| Formula | Space group | Case | Theory | Remark | Result |
|---|---|---|---|---|---|
| H/Al₃Ta(110) (adatom, Al-terminated surface, preadsorbed CH₃ at 8.6 nm⁻²) | - | 1.4 nm² surface supercell | rev-vdW-DF2 | an adsorbed state may be short-lived; the layer has a lower arrangement that the search missed | net adsorbate charge (Bader partitioning of the electron density) -0.51 e; Δφ on adsorption 0.09 eV; largest harmonic frequency of the adsorbed species 1728 cm^-1 |
| O interstitial near the amorphous Al₂O₃/amorphous SiO₂ interface | - | d = 2.0 Å from interface 1 into a-Al₂O₃, bonding: 3 Al (q = +2), 4 Al (q = -2) | r2SCAN meta-GGA | one site in one model; a metastable level in HSE06; the glass itself may hold the carrier; includes a wider rearrangement of the stack; the defect moves or rebonds away from this site; not converged with the cell's size; the same calculation in HSE06 missed its lab check | (+1/0) charge transition level above the a-Al₂O₃ VBM 0.37 eV; (0/-1) charge transition level above the a-Al₂O₃ VBM 0.56 eV |
| baddeleyite (ZrO₂) | - | Cl_{O}-Ta_{Zr} complex, charge -1, spin 1/2, on the O site with 3 Zr at a mean 2.09 Å, about C1 symmetry, nucleus: O with 2 Zr at 2.06 to 2.13 Å and 1 Ta at 2.09 Å, 2.09 Å from the atom with the most spin | PBEsol on HSE06 geometries | this charge is never the stable one | isotropic hyperfine interaction with the oxygen-17 nucleus 2.35 MHz; uniaxial hyperfine constant b of the oxygen-17 nucleus (A∥ = a + 2b) -2.42 MHz; site spin magnetisation (Voronoi-cell integration) 0.025 electrons |
| bare Pd(111) | - | ordered monolayer of the carboxylic acid C7H6O2 (R-COOH → RCOO* + ½ H2, R = phenyl), 3.81 molecules per nm², 2 per cell | rev-vdW-DF2 | this kind of calculation missed its lab check; r2SCAN+rVV10's magnetism here may be an artefact; such tilts were far too large | average chain tilt angle with respect to the surface normal 7.5 degrees |
| O_i near the SiO₂/4H-SiC interface, polar (0001) and (000-1) faces | - | d = 0.3 Å into 4H-SiC, interface 1, 4H-SiC (0001) (Si face)/SiO₂, q = 0: bonded to 1 C + 1 Si, q = -2: bonded to 4 Si | TASK | one site in one model; one charge is only metastable; its depth differs with its charge; the same calculation in HSE06 missed its lab check | ε(0/-1) − E_VBM, 4H-SiC 5.84 eV; ε(0/-2) − E_VBM, 4H-SiC 3.29 eV |
| cubic diamond (C) | - | Nᵢ, charge -1, C2v symmetry, local vibrational mode: the 2nd highest of 2 | PBEsol at r2SCAN's lattice | - | harmonic wavenumber ν̃ 1485 cm^-1 |
| cubic GaAs | - | Ru_{Ga}, lowest-energy configuration for each charge state | r2SCAN meta-GGA | the spin is unsure | relaxation volume (charge state -1, electron reservoir at the VBM) -1.3 Å^3; relaxation volume (charge state -1, electron reservoir at the CBM) -19.0 Å^3; ∂E^f/∂ε_biax, (001) plane, tensile ε > 0, q = -1, EF = VBM 7 meV/%; dE_f/dε for uniaxial stress ∥ [110] (ε > 0 in tension, q = -1, EF = E_VBM, min. over orientations) -18 meV/%; strain coefficient of the formation energy (tension positive) for uniaxial loading along [110] with free lateral relaxation, most positive over orientations, charge -1, Fermi level at EV 25 meV/% |
| β-phase Si₃N₄ (0001) surface with areal densities of 6.0 NH₂/nm² and 6.0 NH/nm² | - | band of the bend of NH bonded to two Si (the highest in wavenumber of 3 such; one mode per cell) at the reacting site after the step N-HfCl3* + NH3 → N-HfCl2(NH2)* + HCl (earlier: HfCl4 binds at N-H and loses Cl as HCl), 1.5 nm² supercell | DFT (PBEsol) | not checked against measurements; the product may have lower forms | IIR per cell (E ⊥ surface) 0.3 km/mol |
| 3C-SiC | F-43m | Au on Si's site, net spin 3 μB at charge 0 and 2 μB at charge -1 | r2SCAN + one-dimensional multiphonon theory with HSE06 coupling | the spin is unsure; from an extrapolated curve; other routes probably dominate; such values missed their lab check badly, and real capture can be far faster | direct multiphonon hole capture cross-section at 300 K, charge state -1 3.9e-21 cm² |
| zinc-blende CdTe | F-43m | vacancy of Te, in its lowest form at each charge | DD-r2SCAN | not checked against measurements | lowest principal value of the force dipole tensor at defect charge q = 0 (positive when it dilates the crystal) -9.9 eV; median of the three elastic dipole tensor eigenvalues for the defect with charge 0 (positive when the crystal tends to expand) -4.8 eV; largest principal value of the elastic dipole tensor in charge state 0 (positive for lattice expansion) -3.9 eV |
| the gas-phase ligand exchange MnCp2 + Al(CH3)3 → Mn(CH3)Cp + Al(CH3)2Cp | - | - | ωB97X-D3(BJ) | a ground state's spin is unsure | Mn–C interatomic distance for the bond that reacts in the first reactant 2.39 Å; Mn–C Mayer bond order in the first reactant (reacting bond) 1.41; Hirshfeld atomic charge on manganese in reactant 1 0.37 e |
| zincblende GaP | - | Cl_{P}, neutral, Cl relaxed off-center, defect concentration 1 × 10²⁰ cm⁻³ | HSE06 (partly with r2SCAN force constants) + T-matrix and Boltzmann transport | the same calculation in r2SCAN missed its lab check; rough, as an atom is too loosely held to be harmonic | ⟨τph-def⁻¹⟩ at 0.5 THz 0.23 ns⁻¹; ⟨τph-def⁻¹⟩ at 1 THz 7.6 ns⁻¹; ⟨τph-def⁻¹⟩ at 1.5 THz 210 ns⁻¹; ⟨τph-def⁻¹⟩ at 2 THz 160 ns⁻¹; ⟨τph-def⁻¹⟩ at 3 THz 74 ns⁻¹ |
| wurtzite ZnO | P63mc | Si on Zn's site next to a vacancy of Zn, charge 0, C1 symmetry, local vibrational mode: the 2nd highest of 5 found about its light atoms, mainly a stretch of O-Si | RPBE at r2SCAN's lattice | its lab check passed, but had no case like this; further local modes may be missing | harmonic wavenumber ν̃ 809 cm^-1 |
| O vacancy with added 2 F near the interface of SiO2 on Si(001) (model 2) | - | depth in a-SiO₂ = 1.4 Å, relative to interface 1 | HSE06 hybrid DFT | one site in one model; not checked against measurements | passivation energy relative to F₂ molecules (negative if exothermic) with the Fermi level at Si midgap -8.47 eV; passivation reaction energy (negative if exothermic) from 2 HF, releasing H2 (Fermi level at mid-gap of Si) -2.66 eV |
| CH3CH(CH3)NCHCH3 adsorbed on Al-terminated NiAl(100) | - | - | r2SCAN+rVV10//rev-vdW-DF2 | the same calculation in rev-vdW-DF2 missed its lab check | adsorption energy E_ads (negative = bound) -2.60 eV; formation energy taking CH₄(g), NH₃(g) and H₂(g) as reference states 2.52 eV |
| amorphous In-Ga-Zn oxide (In:Ga:Zn = 1:1:2) | - | In atom (bonded to 5 O; 3.76 Å from the defect) at an O vacancy (charge +2; the missing O was bonded to 1 In, 1 Ga and 1 Zn; nearest metals In at 2.2 Å, Ga at 2.3 Å, Zn at 2.4 Å, Zn at 3.2 Å and Zn at 3.3 Å) | r2SCAN meta-GGA | such values missed their lab check, which had only other elements; a learned potential made the glass | indium-115 quadrupolar coupling C_Q 191 MHz; electric field gradient asymmetry parameter 0.64 |
| hydroxylated (101) face of α-cristobalite SiO₂ with 4.9 OH nm⁻² present as single silanols | - | those unreacted O-H bonds that were held in place (2 per cell) around the step Zn-O-H* + HfCl4 → Zn-O-HfCl3* + HCl (earlier: ZnMe2 binds at O-H and loses Me as CH4, then H2O replaces the grafted group's Me with OH, releasing CH4), 1.6 nm² supercell | finite-field PBEsol | not checked against measurements; each bond is taken as a local mode | total IR int. of their str. modes (before step, out-of-plane E-field) 12 km/mol |
| a-InGaZnO₄ | - | Ga atom (bonded to 6 O; to 5 O without the defect; 3.49 Å from the defect) at an O vacancy with one H 3.5 Å away (charge -1; as H on metal; the missing O was bonded to 3 In and 1 Zn; the metals nearest to the vacant site are Zn at 1.5 Å, Zn at 1.7 Å, Zn at 1.8 Å, Zn at 2.4 Å and Zn at 3.2 Å) | LAK on r2SCAN geometries | such values missed their lab check; a learned potential made the glass; metals trap two of the electrons, and in HSE06 such forms are almost never as stable as charge +1; includes a lasting rearrangement of the glass | ⁷¹Ga quadrupolar coupling constant C_Q 14.7 MHz |
| amorphous oxide of Ga and Zn in the atomic ratio 5:1 | - | O atom (bonded to 2 Ga and 1 Zn; 2.67 Å from the defect) at interstitial H (charge -1; as H on metal; nearest metals Zn at 1.7 Å, Ga at 1.7 Å, Zn at 2.8 Å, Ga at 3.1 Å and Ga at 3.1 Å) | r2SCAN meta-GGA | not checked against measurements; a learned potential made the glass; usually not the lowest form at this charge; without the cell's charged background, about 0.2 eV higher per unit of positive charge; with the core hole its sign may differ | initial-state O 1s core-level shift (CLS) from the mean O binding energy in the defect-free film -0.52 eV; O 1s binding energy shift in the initial-state approximation, relative to the same atom without the defect -0.09 eV |
| ZrO₂ (monoclinic, P21/c) with anion-site fractions of 1.56% N and 1.56% F | - | relaxed lattice, Zr₃₂O₆₂NF simulation cell | r2SCAN+rVV10 | not checked against measurements | E − E_Pca2_1 -36.1 meV per formula unit |
| InAs:Mn (F-43m, N_Mn = 5.6×10²⁰ cm⁻³, 3.12% of In sites) | - | non-SOC calculation, ordered array of charge-neutral dopants, undoped r2SCAN+rVV10 cell parameters | r2SCAN meta-GGA | the same calculation in HSE06 missed its lab check | optical band gap widening 0.178 eV; optical (conductivity) effective mass of holes 0.509 mₑ; bare plasma frequency ωp 1.23 eV |
| monoclinic (P21/c) ZrO2 with Ga on 6.25% of the cation sites and compensating vacancies on 1.56% of the O sites | - | clamped to the polar phase's (111) plane at +2% biaxial strain, in its own lowest orientation, one quasi-random Zr30Ga2O63 cell | r2SCAN+rVV10 | - | mean bond length of gallium atoms 1.993 Å; mean bond length of zirconium atoms 2.134 Å |
| parallel heterobilayer of MgBr₂ on ZrSe₂ with AbC BcA stacking | - | sites labeled bottom to top, uppercase for anions and lowercase for cations, strained to the same lattice parameter | rev-vdW-DF2 | not checked against measurements; sensitive to the choice of valence shells | ΔE relative to AbC AbC stacking 12.67 meV per unit cell; interlayer spacing d (between the facing atomic planes) 3.245 Å |
| transition state of the gas-phase protolysis Sn(N(CH3)2)4 + N2H4 → Sn(N(CH3)2)3(NH2NH) + HN(CH3)2 | - | on the singlet surface | ωB97X-D3(BJ) | - | d(H–N) of the forming bond 1.25 Å; BO_Mayer(H–N) of the forming bond 0.50 |